formula & system & functional & remark & result \\
\hline
amorphous Ga-Zn oxide (Ga:Zn = 1:5) & O atom (bonded to 3 Zn; 3.97 Å from the defect) at an O vacancy holding two H (charge +2; as one H on metal and a hydroxyl; the missing O was bonded to 2 Ga and 1 Zn; nearest metals Ga at 1.7 Å, Zn at 2.0 Å, Ga at 2.9 Å, Zn at 3.0 Å and Ga at 3.3 Å) & LAK on r²SCAN geometries & such values missed their lab check; a learned potential made the glass & quadrupole coupling C_Q of ¹⁷O 4.41 MHz \\
oxidation of the Si–Si bond in the silicon cluster model SiH(SiH$_3$)F-SiH$_3$ by HO$_2$⁻ in aqueous solution & 3 further explicit waters, etchant at 1 mol/L, multistep oxidation & DLPNO-CCSD(T)/CBS//B3LYP-D4 plus ωB97M-V/SMD solvation & this method missed its lab check; another of the molecules may react from a side branch more easily & Gibbs energy barrier at 25 °C (largest rise from the reactants or any minimum reached first) 26.5 kJ/mol; log10 of the Eyring rate per bond in s⁻¹ (25 °C, 1 mol/L of etchant) 8.1 \\
Cl-terminated Si(100)-(2×1), one Cl per dimer atom & etch step (*Si)2(*SiCl)SiCl + Cl(g) → (*Si)(*SiCl)SiCl2 + *Si• (Cl• breaking the Si-Si back bond; biaxially strained by +2%), 1.23 nm² cell & r²SCAN+rVV10 & without the halogen atom's spin-orbit coupling & zero-point correction to the adsorption energy before reaction 0.01 eV; zero-point correction to the reaction energy (from the separated reactants to the product) 0.03 eV \\
ruthenium interfacial diffusion at the coincidence-lattice interface of Mo(110) against Ti-terminated TiN(111) & matched at 14:13 surface cells, rotated by 0.8°, TiN strained by 0.2% and -2.7% & DFT-PBEsol & the same calculation in r2SCAN missed its lab check; an idealized interface & segregation energy from its most stable site in bulk Mo (negative if bound) -0.59 eV \\